amorphous InGaZnO4 cooled from the melt at 270 K/ps, O atom (bonded to 2 Ga and 1 Zn; 3.70 Å from the defect) at interstitial H (charge -1; as H on metal; nearest metals Ga at 1.8 Å, Zn at 1.8 Å, Zn at 2.0 Å, Ga at 2.7 Å and In at 3.5 Å) / HSE06 on r2SCAN geometries (remark: such values missed their lab check; a learned potential made the glass; usually not the lowest form at this charge) / quadrupole coupling C_Q of ¹⁷O: 5.61 MHz
gas-phase reaction SeMe2 + NH3 → SeMe(NH2) + CH4 / CCSD(T)//PBE0-D3(BJ) (remark: not checked against measurements) / reaction enthalpy at 298 K: 32.0 kJ/mol
gaseous Pb(OH) / PBE0-D3(BJ) / dipole moment: 2.17 D / HOMO energy: -4.54 eV / computed HOMO-LUMO gap: 1.98 eV / zero-point energy: 30.7 kJ/mol / standard entropy at 298 K: 268 J/(mol K) / harmonic wavenumber of the strongest infrared band: 532 cm-1
gas-phase reaction Ni(CO)3(NMe3) → Ni(CO)3 + NMe3 / ωB97M-V//PBE0-D3(BJ) (remark: this method missed its lab check; unsure, as CCSD(T) disagrees) / bond dissociation enthalpy at 298 K: 66.0 kJ/mol / Gibbs energy of reaction at 298 K and 1 bar: 16 kJ/mol / Gibbs energy of reaction at 500 K and 1 bar: -21 kJ/mol / Gibbs energy of reaction at 700 K and 1 bar: -56 kJ/mol
diamond cubic elemental silicon [Fd-3m], Ge at a substitutional site next to a H interstitial defect (Ge(Si)–H(i)), charge 0, spin 1/2, about C3v symmetry, nucleus: Ge with 1 H at 1.71 Å and 3 Si at 2.36 Å, part of the defect and with the most spin / HSE06 (remark: this charge is never the stable one; probably depends on the cell's size; the isotropic part lacks core polarization) / isotropic ⁷³Ge hyperfine coupling a: -36.5 MHz / axial ⁷³Ge hyperfine coupling b (A∥ = a + 2b): -10.5 MHz
amorphous Al2O3 with 7.2 OH per 100 Å² of surface, bis(ethylcyclopentadienyl)ruthenium adsorbed on a full inhibitor layer of aniline (bound by aniline + OH* → C6H6N* + H2O; 4.5 per nm²), less one molecule per cell,, 1.11 nm² cell / transition-state theory on r2SCAN+rVV10 (remark: not checked against measurements; crowded by its periodic images; one patch of a glass that a learned potential made; the slab has a lower form; with estimated vibrations) / Arrhenius activation energy of molecular desorption (250 °C): 0.62 eV / log10 of the prefactor of molecular desorption in s⁻¹ (250 °C): 18.2 / log10 of the rate constant of molecular desorption in s⁻¹ (150 °C): 10.8 / log10 of the rate constant of molecular desorption in s⁻¹ (250 °C): 12.3
clean Co(0001) surface versus an a-SiO2 surface with 4.1 OH groups per nm², initial uptake of HfCl4 after the inhibitor (dimethylamino)trimethylsilane (100 Pa; a layer with a one-molecule gap in each cell wherever it stays), precursor at 10 Pa / transition-state theory on optB88-vdW//r2SCAN+rVV10 (no better than guessing on published processes) (remark: r2SCAN+rVV10 missed its lab check on sticking probabilities; first steps on ideal surfaces, not a film's selectivity; one patch of a glass that a learned potential made; the slab has a lower form; this approach missed its lab check on selectivity; uptake on Co(0001) may be too high; uptake on SiO2 may be too high) / log10 of the uptake rate on Co(0001) over that on SiO2 (150 °C): 0.4 / log10 of the uptake rate on Co(0001) over that on SiO2 (250 °C): 1.0
amorphous WO3 with 4.1 OH per nm² (a model of tungsten's native oxide), reaction Ru(PhEt)(Et-chd) → C16H21Ru* + H* (by C-H scission; Ru(PhEt)(Et-chd) = (1-ethyl-1,4-cyclohexadiene)(ethylbenzene)ruthenium), 1.46 nm² cell / HSE06-D3(BJ)//r2SCAN+rVV10 (remark: not checked against measurements; its electronic state is in doubt; one patch of a glass that a learned potential made; the path runs on past a lower product) / reaction energy (from the separated reactants to the adsorbed products): 0.01 eV
hydroxylated MgO(111) (13.1 bridging OH/nm²), surface O atom (bonded to H and 3 Mg, and to Hf of the adsorbate; donating an H bond to Cl; 0.2 Å above the adsorbate-free surface's top heavy atom; one of 3 alike) beside intact adsorbed HfCl4, coverage 1.09 per nm² / HSE06 ΔSCF on r2SCAN+rVV10 geometries (remark: its lab check passed, but had no case like this) / core-level O 1s binding energy (from the vacuum level of the adsorbate-free surface, calibrated to one measured line): 534.26 eV / core-level O 1s binding-energy shift (relative to the substrate's own line): 2.17 eV
CH3NC(CH3)(O)NCH3 adsorbed on Ni(111) / rev-vdW-DF2 (remark: this method missed its lab check) / formation energy (against CH4(g), NH3(g), H2O(g) and H2(g)): 4.41 eV
gaseous Nb(NtBu)H3, name: (tert-butylimido)trihydridoniobium / binary-encounter-Bethe (BEB) theory on Hartree-Fock orbitals with an ωB97M-V threshold (remark: not checked against measurements; Hartree-Fock's electronic state may differ from DFT's) / total electron-impact ionization cross section at 70 eV: 18.4 Å² / total electron-impact ionization cross section at 100 eV: 17.9 Å² / total electron-impact ionization cross section at 200 eV: 14.1 Å² / total electron-impact ionization cross section at 500 eV: 8.25 Å² / total electron-impact ionization cross section at 1000 eV: 4.99 Å²
the gas-phase reaction CH3F → CH3 + F / ωB97M-V//PBE0-D3(BJ) (remark: not checked against measurements) / reaction enthalpy at 298 K: 461.4 kJ/mol
copper (Cu) [Fm-3m], isolated 3.03 nm thick (110) slab, 24 atomic layers / RPBE on rescaled r2SCAN geometries / density of states at the Fermi level: 0.301 states/(eV atom)
moly disilicide (MoSi2) [I4/mmm], (112)-oriented surface, outer planes as cut: Si/Si/Mo/Si at depths of 0.0/0.7/1.3/2.0 Å, axes: 3.2 × 3.2 × 7.9 Å / rev-vdW-DF2 (remark: not checked against measurements) / work function: 4.63 eV; vs measured: MoSi2 (I4/mmm): work function = 4.5 eV
interstitial Co in amorphous GeSe2, charge +2, Fermi level at mid-gap, mean over cells' lowest sites / r2SCAN+rVV10 on r2SCAN geometries (remark: not checked against measurements; a learned potential made the glass; the guest binds to a flaw of the glass in some cells) / solution energy (against bulk Co): 0.92 eV / solution energy (against a free Co atom): -3.97 eV
a-SiO2 functionalized with OH at 4.1 groups/nm², C atom (in CO2; bonded to 2 O, and to O of the surface) of reacted CO2 (inserted into a surface Si-O bond), coverage 0.69 per nm² / r2SCAN ΔSCF on r2SCAN+rVV10 geometries (remark: not checked against measurements; one small patch, and a learned potential made the glass; the surface is metastable, as it has a lower form; other products may be lower; less sure, as electrons probably drifted into a level that the hole pulls down) / core-level C 1s binding-energy shift (relative to C bonded to 2 O in gaseous CO2): -0.90 eV / final-state (screening) part of the C 1s shift (relative to C bonded to 2 O in gaseous CO2): -2.15 eV
monoclinic HfO2, space group P21/c, with La on 12.5% and Nb on 12.5% of cation sites, stress-free, one quasi-random Hf24La4Nb4O64 cell / HSE06 on r2SCAN+rVV10 geometries (remark: not checked against measurements) / energy relative to the polar Pca21 phase: -23.0 meV per formula unit
TiI4 adsorbed on Si/Ti-terminated C54-TiSi2(131) (axes a < b < c) / rev-vdW-DF2 (remark: this method missed its lab check on binding energies; some starts fell apart, so it may be short-lived) / harmonic free energy of adsorption at 10 Pa (200 °C): -2.63 eV / harmonic free energy of adsorption at 10 Pa (300 °C): -2.35 eV / harmonic free energy of adsorption at 10 Pa (400 °C): -2.07 eV
Al5W [P6_322], W_Al antisite paired with an Al interstitial, lowest such form found / RPBE + dilute-defect thermodynamics (remark: not checked against measurements) / effective (Arrhenius) formation energy at 300 °C (stoichiometric crystal): 5.70 eV / effective (Arrhenius) formation energy at 300 °C (0.2 at.% excess Al): 6.78 eV / effective (Arrhenius) formation energy at 300 °C (0.2 at.% excess W): 4.32 eV
bare W(110) surface, ordered monolayer of the alcohol C4H10O (R-OH → RO* + ½ H2, R = butyl), 4.72 molecules per nm², 1 per cell / rev-vdW-DF2 (remark: this kind of calculation missed its lab check; such tilts were far too large) / tilt of the tails from the surface normal: 40 degrees
gas-phase EI fragmentation pathway WSCl4 + e⁻ → WSCl3 + Cl⁺ + 2e⁻ / PBE0-D3(BJ)//ωB97X-D3(BJ) (remark: not checked against measurements) / thermochemical threshold energy at 0 K: 15.91 eV
Si2N2O [Cmc21], O on N's site next to a vacancy of Si, charge -2, spin 1/2, about C1 symmetry, nucleus: N with 2 Si at 1.66 Å, with the most spin / r2SCAN on HSE06 geometries (remark: in a test radical the isotropic part was over 25% off the all-electron value) / isotropic ¹⁴N hyperfine coupling a: 54.9 MHz / axial ¹⁴N hyperfine coupling b (A∥ = a + 2b): 31.6 MHz
amorphous In-Ga-Zn oxide (In:Ga:Zn = 1:3:2), Zn atom (bonded to 4 O; to 3 O without the defect; 3.06 Å from the defect) at an O vacancy (charge 0; the missing O was bonded to 3 In and 1 Ga; nearest metals Ga at 1.7 Å, In at 2.2 Å, In at 2.5 Å, In at 2.6 Å and Zn at 3.1 Å) / r2SCAN (remark: not checked against measurements; a learned potential made the glass; with the core hole its sign may differ) / initial-state Zn 1s binding-energy shift (relative to its element's mean in the defect-free film): 0.35 eV / initial-state Zn 1s binding-energy shift (relative to the same atom without the defect): -0.24 eV
Al-doped rutile TiO2 with 2 Al replacing Ti and 1 O vacancy per 8 formula units, lowest arrangement found, (100) film at +1% biaxial strain, space group P1, the ideal rutile cell's axes, single domain at 0 K and fixed strain / PBEsol (remark: the same calculation in r2SCAN+rVV10 missed its lab check; undoped rutile TiO2 comes out much too soft) / lowest principal static permittivity: 27.0 / middle principal static permittivity: 30.6 / highest principal static permittivity: 90.6
reaction Al(CH3CH(CH2)CH3)(Me-amd)* → Al(CH3CH(CH2)CH3)* + Me-amd* on Al-terminated RuAl(100), Me-amd: N,N'-dimethylacetamidinate / RPBE//rev-vdW-DF2 / activation barrier from the adsorbed reactant: 0.51 eV
amorphous In-Ga-Zn oxide (In:Ga:Zn = 2:2:1), In atom (bonded to 5 O; 3.98 Å from the defect) at interstitial H (charge -1; as H on metal; nearest metals Ga at 1.6 Å, In at 2.7 Å, Zn at 2.8 Å, In at 3.1 Å and Ga at 3.5 Å) / HSE06 on r2SCAN geometries (remark: such values missed their lab check, which had only other elements; a learned potential made the glass; usually not the lowest form at this charge; includes a lasting rearrangement of the glass; the sign means little, as η is near 1) / quadrupole coupling C_Q of ¹¹⁵In: -159 MHz
reaction MoH(Cp)* → Mo(Cp)* + H* on Si-terminated Mo3Si(110) / optB88-vdW//rev-vdW-DF2 (remark: this method puts whole depositions too far uphill) / reaction energy (each species adsorbed separately): 0.17 eV
face-centred cubic Ir(111) / Cl / face-centred cubic Ir(111) stack with Cl at 6.9 × 10¹⁴ cm⁻², listed from the bottom up, close-packed rows parallel, the two leads aligned / r2SCAN (remark: an idealized interface) / net Bader charge per area of the Cl: -2.6 e/nm²
Al0.67Sc0.33N in the wurtzite structure with 4.17% C and 4.17% O anion substitution, stress-free, one quasi-random Al32Sc16C2N44O2 cell / r2SCAN+rVV10 / mean Born effective charge of Al (perpendicular to c): 2.63 e / mean Born effective charge of Al (along c): 2.72 e / mean Born effective charge of Sc (perpendicular to c): 3.00 e / mean Born effective charge of Sc (along c): 3.43 e / mean Born effective charge of N (perpendicular to c): -2.78 e / mean Born effective charge of N (along c): -2.96 e
Ni(CO)2⁻ formation from gaseous Ni(CO)3 by electron-induced dipolar dissociation with loss of CO⁺ / ωB97M-V//ωB97X-D3(BJ) (remark: not checked against measurements; the double hybrid and the other functionals disagree) / thermochemical threshold energy at 0 K: 15.03 eV
a-In-Ga-O (cation ratio In:Ga = 1:1), O atom (bonded to 4 In; 3.04 Å from the defect) at an O vacancy (charge +2; the missing O was bonded to 3 In; nearest metals In at 1.9 Å, In at 2.3 Å, In at 2.4 Å, In at 3.1 Å and Ga at 3.2 Å) / LAK on r2SCAN geometries (remark: such values missed their lab check; a learned potential made the glass) / quadrupole coupling C_Q of ¹⁷O: 1.49 MHz
4H-carborundum [P6_3mc], Zn substitutional on Si (ZnSi), on the 2b site with 4 C neighbours at a mean 1.89 Å / r2SCAN with HSE06 band edges (remark: such peaks were too low in GaN) / emission peak if radiative (electron capture at charge -1): 1.44 eV